Crystal	System	Method	Remark	Radius of the largest void, to the nearest nucleus (at 24% strain) [Å]	Largest lateral slip between neighbouring atoms (at 24% strain) [Å]
substitutionally Ru-doped Σ5 (310)[001] symmetric tilt GB in fcc Cu	one Ru atom per 0.20 nm² of GB area, tension normal to the GB at 0 K, lateral lattice parameters fixed, 40-site bicrystal, minimum width 3.6 Å, GB spacing 12 Å, strain relative to the length of the clean bicrystal	r2SCAN meta-GGA	not fully relaxed	2.9	2.9